- NbVMo [Imma]: DFT (r2SCAN) mean interband ε2 from 800 to 2500 nm 40
- Cr2MnAl [Immm]: DFT (r2SCAN) mean interband ε2 from 800 to 2500 nm 26
- Ti2Co3 [I4/mmm]: DFT (r2SCAN) mean interband ε2 from 800 to 2500 nm 25
- Mg4SnBi [C2/m]: DFT (r2SCAN) mean interband ε2 from 800 to 2500 nm 7.0